added cobalt atom in amorphous SiO2 of low density, q = +2, average of the lowest-energy sites of the cells
functional: r2SCAN
remark: this method missed its lab check; the glass is a bond-switching model
nearest-neighbour distance from Co: 2.01 Å